DFT results

Task: estimate the r²SCAN molecular dynamics result for the recoil ejection of AlF from the surface of AlN(0001) covered with ¾ F per top-layer Al (Al at z_top − 1.81 Å (z_top = highest atom), AlF kicked as one unit along the outward normal with its shared ligands, bonded to the surface via 3 Al-N and 1 F-Al, A = 1.00 nm², T = 0 K, 13.7 eV recoil, single trajectory, fragment = kicked atoms + ligands that went with them − any that came off).
Answer: restoring force on the departing fragment at 104.63 fs -2.13 eV/Å, restoring force on the departing fragment at 127.31 fs 2.39 eV/Å and restoring force on the departing fragment at 163.78 fs -0.16 eV/Å